Calculated properties

[DFT (LDA)] Ta3Ni2 in I4/mmm, neutral Ta vacancy (13-fold site), 25-atom cell: electronic density of states near the Fermi level (within about 0.4 eV) = 0.880 states/eV per atom
[GAM] ThCr2Si2-type SrCo2Si2 in I4/mmm, neutral Co vacancy, 25-atom cell (remark: doubtful: it relaxed to a cell whose proportions differ from the given one's by over 8%): electronic density of states near the Fermi level (within about 0.4 eV) = 0.571 states/eV per atom
[optB88-vdW] monoclinic AlLa2SrO in P2/m, Cl incorporated on the O sublattice, 1 in 6: electronic density of states near the Fermi level (within about 0.4 eV) = 0.616 states/eV per atom
[hybrid DFT (HSE06)] AlCr2C MAX phase: electronic density of states near the Fermi level (within about 0.4 eV) = 0.362 states/eV per atom
[hybrid DFT (HSE06)] trigonal Al2WTi3C2 in P3m1, Mo incorporated on the Ti sublattice (site 2 of 3), 1 in 12: electronic density of states near the Fermi level (within about 0.4 eV) = 0.322 states/eV per atom
[DFT (r2SCAN)] tetragonal SnNi2Ti2 in P42/mnm, neutral Ti vacancy (7-fold site), 40-atom cell: electronic density of states near the Fermi level (within about 0.4 eV) = 0.606 states/eV per atom
[r²SCAN+SOC] cubic InZnPd2 in Fm-3m, neutral Zn vacancy, 32-atom cell: electronic density of states near the Fermi level (within about 0.4 eV) = 0.371 states/eV per atom
[DFT (r2SCAN)] Mo2NbSe4Te2, Bi incorporated on the Mo sublattice (next to 6 Se) in a sheet, 1 in 6: electronic density of states near the Fermi level (within about 0.4 eV) = 0.480 states/eV per atom
[DFT (PBEsol)] trigonal Ta3Sr2NaO9 in P-3m1, neutral Sr antisite on the Ta site (site 1 of 2), 45-atom cell (remark: doubtful: the average over energy may be far from the value at the Fermi level itself, and can even change the other way): electronic density of states near the Fermi level (within about 0.4 eV) = 0.136 states/eV per atom
[rVV10] triclinic Re2W2SSe7 in P1, neutral F interstitial, 24-atom cell: electronic density of states near the Fermi level (within about 0.4 eV) = 0.340 states/eV per atom
[DFT (r2SCAN)] cubic GaNiRuMg in F-43m: electronic density of states near the Fermi level (within about 0.4 eV) = 0.402 states/eV per atom
[HISS] Sr2Pt4Ga3Sn in P-4m2, neutral Sn interstitial, 30-atom cell (remark: doubtful: a label or description may not fit the structure that was computed): electronic density of states near the Fermi level (within about 0.4 eV) = 0.337 states/eV per atom
[optPBE-vdW] hexagonal ZnTi3N in P63/mmc, neutral N antisite on the Zn site, 30-atom cell: electronic density of states near the Fermi level (within about 0.4 eV) = 0.609 states/eV per atom
[DFT (PBEsol)] triclinic Zn3RhCa3 in P-1, neutral Zn vacancy (7-fold site), 28-atom cell: electronic density of states near the Fermi level (within about 0.4 eV) = 0.607 states/eV per atom
[DFT (r2SCAN)] tetragonal WTa3 in P4/mmm, Ti incorporated on the W sublattice, 1 in 8: electronic density of states near the Fermi level (within about 0.4 eV) = 1.081 states/eV per atom
[HSEsol] GaB3N2P2 in Cm, neutral P vacancy (next to 2 B), 32-atom cell: electronic density of states near the Fermi level (within about 0.4 eV) = 0.124 states/eV per atom
[DFT (r2SCAN)] B13C2 in R-3m, In substituting for B (next to 2 C), 1 in 26: electronic density of states near the Fermi level (within about 0.4 eV) = 0.114 states/eV per atom
[hybrid DFT (HSE06)] cubic Zn4MoZr in F-43m, Mn incorporated on the Mo sublattice, 1 in 4: electronic density of states near the Fermi level (within about 0.4 eV) = 0.321 states/eV per atom, spin polarization near EF = -15.46 %, largest local spin magnetic moment μ_spin = 4.519 μB
[DFT (PBEsol)] VCo2Ga3 in P4/mmm: electronic density of states near the Fermi level (within about 0.4 eV) = 0.663 states/eV per atom
[DFT (LDA)] orthorhombic Cu3AsSe4 in Pmn21, neutral Se self-interstitial, 32-atom cell: electronic density of states near the Fermi level (within about 0.4 eV) = 0.422 states/eV per atom
[r²SCAN+rVV10] trigonal Al2NiTi in P3m1, neutral O interstitial, 36-atom cell: electronic density of states near the Fermi level (within about 0.4 eV) = 0.609 states/eV per atom
[DFT (r2SCAN)] CaRhZn in Pnma: electronic density of states near the Fermi level (within about 0.4 eV) = 0.405 states/eV per atom
[DFT (r2SCAN)] hexagonal Mg8Co in P-62m: electronic density of states near the Fermi level (within about 0.4 eV) = 0.520 states/eV per atom
[DFT (PBEsol)] orthorhombic TiTe in Pnma, Cl incorporated on the Te sublattice, 1 in 16: electronic density of states near the Fermi level (within about 0.4 eV) = 0.719 states/eV per atom